DFT results

IrRu3Rh6Ni2Al12 (Fmm2); optB86b-vdW (remark: doubtful: it includes the strain energy of another functional's geometry); enthalpy of mixing ΔH_mix from the Pmmm end members Ru2Rh3NiAl6 and Ir2Rh3NiAl6 -9.349 meV atom⁻¹
intermetallic Ti2AgCu (P4mm), substitutional Nb on the Ti site (next to 2 Ag, 4 Cu and 8 Ti), 1 in 16; DFT (r2SCAN); energy of substitution 0.4 eV
Mg5S4Te (I-4m2), (100) facet, 4.1 Å film; hybrid DFT (HSE06); theoretical band gap 2.0 eV
wurtzite AlAs, (10-10) facet, 7.0 Å film; DFT-PBE; surface energy σ 0.6 J m-2
Bi4SeS3I4 (Pm); DFT-PBEsol (remark: doubtful: the cell and its end members may not have kept one structure); enthalpy of mixing ΔH_mix from the Pnma end members BiSI and BiSeI 1.528 meV atom⁻¹
intermetallic MoRu (P-6m2), neutral Ru monovacancy, under +1.2% of biaxial strain in the (0001) plane, 36-atom cell; DFT (r2SCAN); DOS within ~0.4 eV of EF 0.921 states/eV per atom
MgZn2S2Se (I-4m2); PET-OMat-S (machine-learned potential); E_form -1.0 eV/atom
Mg3SSeTe (P3m1), (11-20) facet, 10.6 Å film; DFT-PBEsol; surface energy σ 0.4 J m-2
InAlGa2O6 (indium aluminum gallium oxide) (R3), substitutional Pb on the In site, 1 in 4; DFT-PBE; a-axis length 5.158 angstrom; unit-cell parameter c 13.86 angstrom; average distance from the dopant site to its 6 nearest neighbors 2.331 angstrom; change in average atomic volume 1.635 %
orthorhombic Cu2GeSe3, (010) facet, 17.8 Å film; DFT-PBE; work function 4.8 eV
intermetallic RuNi3 (Pmmn), (100) facet, 6.2 Å film; DFT-PBEsol; DOS within ~0.2 eV of EF 1.825 states/eV per atom
2H-SnS2, sheet, 2 layers; PBE+D3; EA 5.6 eV; vs measured: SnS2 (P-3m1): electron affinity 4.16 eV (single crystal, 300 K, slight surface contamination, possible band bending, XPS and IPES)